reduced-density amorphous InGaZnO4 (ρ = 4.75 g cm⁻³), O atom (bonded to 1 In, 1 Ga and 2 Zn; 2.61 Å from the defect) at an O vacancy (charge +2; the missing O was bonded to 1 In, 1 Ga and 2 Zn; nearest metals Zn at 2.0 Å, Ga at 2.1 Å, Zn at 2.1 Å, In at 2.9 Å and Zn at 3.1 Å)
functional: LAK on r2SCAN geometries
remark: such values missed their lab check; a learned potential made the glass
quadrupole coupling C_Q of ¹⁷O: 2.81 MHz

amorphous multicomponent oxide with In, Ga and Zn cations in a mole ratio of 1:2:1, O atom (bonded to 2 In and 2 Zn; 2.94 Å from the defect) at interstitial H (charge +1; as a hydroxyl; nearest metals Zn at 2.4 Å, In at 2.6 Å, In at 2.6 Å, Ga at 2.9 Å and Ga at 3.0 Å)
functional: LAK on r2SCAN geometries
remark: such values missed their lab check; a learned potential made the glass
quadrupole coupling C_Q of ¹⁷O: 1.79 MHz

amorphous In-Zn oxide (In:Zn = 1:1), O atom (bonded to 2 In and 1 Zn; 3.63 Å from the defect) at an O vacancy holding one H (charge -1; as H on metal; the missing O was bonded to 2 In and 1 Zn; nearest metals In at 1.9 Å, Zn at 2.1 Å, In at 2.2 Å, In at 3.2 Å and Zn at 3.6 Å)
functional: HSE06 on r2SCAN geometries
remark: such values missed their lab check; a learned potential made the glass; the structure isn't a minimum in HSE06; it may ionize in a larger cell; metals trap two of the electrons, and in HSE06 such forms are almost never as stable as charge +1
quadrupole coupling C_Q of ¹⁷O: -4.01 MHz

amorphous multicomponent oxide with In, Ga and Zn cations in a mole ratio of 5:1:6, O atom (bonded to 3 In and 1 Zn at 2.00 to 2.26 Å), pristine, quenched model 4
functional: HSE06 on r2SCAN geometries
remark: such values missed their lab check; a learned potential made the glass
quadrupole coupling C_Q of ¹⁷O: -1.81 MHz

In2O3 in the amorphous state, O atom (bonded to 4 In at 2.17 to 2.27 Å), pristine, quenched model 4
functional: r2SCAN
remark: such values missed their lab check; a learned potential made the glass
quadrupole coupling C_Q of ¹⁷O: 2.62 MHz
field-gradient asymmetry η: 0.64

amorphous multicomponent oxide with In, Ga and Zn cations in a mole ratio of 1:1:2, O atom (bonded to 2 In and 1 Ga at 1.92 to 2.17 Å), pristine, quenched model 2
functional: LAK on r2SCAN geometries
remark: such values missed their lab check; a learned potential made the glass; the sign means little, as η is near 1
quadrupole coupling C_Q of ¹⁷O: -3.28 MHz

amorphous multicomponent oxide with In, Ga and Zn cations in a mole ratio of 2:1:1, O atom (bonded to 1 In, 1 Ga and 1 Zn at 1.79 to 2.15 Å), pristine, quenched model 5
functional: r2SCAN with semicore states
remark: such values missed their lab check; a learned potential made the glass
quadrupole coupling C_Q of ¹⁷O: 4.40 MHz

amorphous multicomponent oxide with In, Ga and Zn cations in a mole ratio of 1:1:4, O atom (bonded to 2 In and 2 Zn; 3.74 Å from the defect) at interstitial H (charge +1; as a hydroxyl; nearest metals Ga at 2.5 Å, Zn at 2.5 Å, Zn at 2.6 Å, Zn at 2.7 Å and In at 2.8 Å)
functional: r2SCAN
remark: such values missed their lab check; a learned potential made the glass
quadrupole coupling C_Q of ¹⁷O: 2.71 MHz
field-gradient asymmetry η: 0.86

amorphous multicomponent oxide with In, Ga and Zn cations in a mole ratio of 10:1:1, O atom (bonded to 3 In and 1 Zn at 2.01 to 2.43 Å), pristine, quenched model 4
functional: r2SCAN with semicore states
remark: such values missed their lab check; a learned potential made the glass
quadrupole coupling C_Q of ¹⁷O: 1.95 MHz

amorphous multicomponent oxide with In, Ga and Zn cations in a mole ratio of 1:3:2, O atom (bonded to 3 Ga; 2.90 Å from the defect) at interstitial H (charge -1; as H on metal; nearest metals Zn at 1.7 Å, Zn at 1.7 Å, Ga at 2.8 Å, Ga at 3.0 Å and Ga at 3.4 Å)
functional: LAK on r2SCAN geometries
remark: such values missed their lab check; a learned potential made the glass; usually not the lowest form at this charge
quadrupole coupling C_Q of ¹⁷O: 5.18 MHz

amorphous multicomponent oxide with In, Ga and Zn cations in a mole ratio of 4:2:3, O atom (bonded to 2 In and 1 Ga; 2.91 Å from the defect) at interstitial H (charge -1; as a hydroxyl; nearest metals In at 2.4 Å, In at 2.5 Å, Ga at 2.9 Å, Ga at 2.9 Å and In at 3.1 Å)
functional: LAK on r2SCAN geometries
remark: such values missed their lab check; a learned potential made the glass; it may ionize in a larger cell; metals trap two of the electrons, and in HSE06 such forms are almost never as stable as charge +1; includes a lasting rearrangement of the glass
quadrupole coupling C_Q of ¹⁷O: 4.94 MHz

amorphous In-Zn oxide (In:Zn = 1:3), O atom (bonded to 1 In and 3 Zn; 2.93 Å from the defect) at an O vacancy (charge 0; the missing O was bonded to 1 In and 3 Zn; nearest metals Zn at 1.7 Å, In at 1.9 Å, Zn at 2.1 Å, Zn at 2.4 Å and Zn at 3.2 Å)
functional: HSE06 on r2SCAN geometries
remark: such values missed their lab check; a learned potential made the glass; it may ionize in a larger cell
quadrupole coupling C_Q of ¹⁷O: 2.04 MHz

amorphous multicomponent oxide with In, Ga and Zn cations in a mole ratio of 2:2:1, O atom (bonded to 3 In and 1 Zn at 1.98 to 2.26 Å), pristine, quenched model 2
functional: LAK on r2SCAN geometries
remark: such values missed their lab check; a learned potential made the glass
quadrupole coupling C_Q of ¹⁷O: 2.73 MHz